r²SCAN run on Mg6NiAu5 [Cmmm] finished: reflectance (450 nm) = 82 %, reflectance (550 nm) = 81 %, reflectance (633 nm) = 79 %, reflectance (650 nm) = 79 %
r²SCAN run on HfCuGe [Pnma] finished: reflectance (450 nm) = 45 %, reflectance (550 nm) = 51 %, reflectance (633 nm) = 48 %, reflectance (650 nm) = 47 %
r2SCAN+rVV10 run on In4Sn2Bi5 [C2/m] finished: reflectance (450 nm) = 72 %, reflectance (550 nm) = 76 %, reflectance (633 nm) = 77 %, reflectance (650 nm) = 77 %
r²SCAN run on LaNi2Pt3 [P6/mmm] finished: reflectance (450 nm) = 60 %, reflectance (550 nm) = 60 %, reflectance (633 nm) = 65 %, reflectance (650 nm) = 65 %
r²SCAN run on MgRh2Zn2Ga2 [R-3m] finished: reflectance (450 nm) = 46 %, reflectance (550 nm) = 48 %, reflectance (633 nm) = 49 %, reflectance (650 nm) = 50 %
r²SCAN run on NiIr [R-3m] finished: reflectance (450 nm) = 72 %, reflectance (550 nm) = 72 %, reflectance (633 nm) = 75 %, reflectance (650 nm) = 75 %
r²SCAN run on Nb2CS MAX phase finished: reflectance (450 nm) = 38 %, reflectance (550 nm) = 63 %, reflectance (633 nm) = 68 %, reflectance (650 nm) = 69 %
r²SCAN run on YZn6Ga2 [P4/mmm] finished: reflectance (450 nm) = 62 %, reflectance (550 nm) = 63 %, reflectance (633 nm) = 69 %, reflectance (650 nm) = 69 %
r²SCAN run on NiPt3Si4 [P2_1/m] finished: reflectance (450 nm) = 45 %, reflectance (550 nm) = 43 %, reflectance (633 nm) = 42 %, reflectance (650 nm) = 42 %
r²SCAN run on Mo3NiB3 [Cmcm] finished: reflectance (450 nm) = 52 %, reflectance (550 nm) = 59 %, reflectance (633 nm) = 59 %, reflectance (650 nm) = 59 %
r²SCAN run on Mg2TiSn [P4/mmm] finished: reflectance (450 nm) = 50 %, reflectance (550 nm) = 50 %, reflectance (633 nm) = 52 %, reflectance (650 nm) = 53 %
r²SCAN run on YAlSn2 [P4/mmm] finished: reflectance (450 nm) = 68 %, reflectance (550 nm) = 70 %, reflectance (633 nm) = 72 %, reflectance (650 nm) = 72 %
r²SCAN run on Ba2InGa4Sn3 [P-4m2] finished: reflectance (450 nm) = 62 %, reflectance (550 nm) = 62 %, reflectance (633 nm) = 57 %, reflectance (650 nm) = 56 %
r²SCAN run on YbGa4Ge2 [I4cm] finished: reflectance (450 nm) = 63 %, reflectance (550 nm) = 63 %, reflectance (633 nm) = 63 %, reflectance (650 nm) = 64 %
r²SCAN run on HfPtAg [P4/nmm] finished: reflectance (450 nm) = 49 %, reflectance (550 nm) = 45 %, reflectance (633 nm) = 41 %, reflectance (650 nm) = 40 %
r²SCAN run on Mg9In2Ga [P4/mmm] finished: reflectance (450 nm) = 82 %, reflectance (550 nm) = 80 %, reflectance (633 nm) = 84 %, reflectance (650 nm) = 84 %
r²SCAN run on UTc2Cu [P4/mmm] finished: reflectance (450 nm) = 62 %, reflectance (550 nm) = 64 %, reflectance (633 nm) = 64 %, reflectance (650 nm) = 65 %
r2SCAN+rVV10 run on Ba3La3MgTe8 [R-3m] finished: reflectance (450 nm) = 28 %, reflectance (550 nm) = 24 %, reflectance (633 nm) = 20 %, reflectance (650 nm) = 19 %
r²SCAN run on SnTaS2 [P-6m2] finished: reflectance (450 nm) = 38 %, reflectance (550 nm) = 41 %, reflectance (633 nm) = 50 %, reflectance (650 nm) = 53 %
r²SCAN run on Zr2B [R3m] finished: reflectance (450 nm) = 51 %, reflectance (550 nm) = 51 %, reflectance (633 nm) = 59 %, reflectance (650 nm) = 60 %
r²SCAN run on CaMg4Rh [Pmma] finished: reflectance (450 nm) = 60 %, reflectance (550 nm) = 57 %, reflectance (633 nm) = 66 %, reflectance (650 nm) = 69 %
r²SCAN run on Y3Zn2Ga7 [Cmmm] finished: reflectance (450 nm) = 58 %, reflectance (550 nm) = 59 %, reflectance (633 nm) = 58 %, reflectance (650 nm) = 58 %
r²SCAN run on full-Heusler YPd2Pb finished: reflectance (450 nm) = 28 %, reflectance (550 nm) = 51 %, reflectance (633 nm) = 66 %, reflectance (650 nm) = 66 %
r²SCAN run on Zr2TaZn6 [P6/mmm] finished: reflectance (450 nm) = 45 %, reflectance (550 nm) = 49 %, reflectance (633 nm) = 54 %, reflectance (650 nm) = 55 %
r2SCAN+rVV10 run on Y4SbAs2Se [P2/m] finished: reflectance (450 nm) = 34 %, reflectance (550 nm) = 32 %, reflectance (633 nm) = 30 %, reflectance (650 nm) = 30 %
r²SCAN run on Ca2Rh2Al3 [C2/m] finished: reflectance (450 nm) = 47 %, reflectance (550 nm) = 47 %, reflectance (633 nm) = 50 %, reflectance (650 nm) = 52 %
r²SCAN run on CaInAl [Pnma] finished: reflectance (450 nm) = 63 %, reflectance (550 nm) = 61 %, reflectance (633 nm) = 56 %, reflectance (650 nm) = 56 %
r²SCAN run on ZrNi3P2 [C2/m] finished: reflectance (450 nm) = 46 %, reflectance (550 nm) = 49 %, reflectance (633 nm) = 50 %, reflectance (650 nm) = 50 %
r²SCAN run on RhCuAuIn [Pmmm] finished: reflectance (450 nm) = 48 %, reflectance (550 nm) = 49 %, reflectance (633 nm) = 51 %, reflectance (650 nm) = 52 %
r²SCAN run on Sc2RhPt [P4/mmm] finished: reflectance (450 nm) = 25 %, reflectance (550 nm) = 49 %, reflectance (633 nm) = 64 %, reflectance (650 nm) = 64 %
r²SCAN run on BaLaPd2Ga2 [P-3m1] finished: reflectance (450 nm) = 33 %, reflectance (550 nm) = 57 %, reflectance (633 nm) = 67 %, reflectance (650 nm) = 67 %
r²SCAN run on HfZrRhCu [F-43m] finished: reflectance (450 nm) = 26 %, reflectance (550 nm) = 49 %, reflectance (633 nm) = 53 %, reflectance (650 nm) = 55 %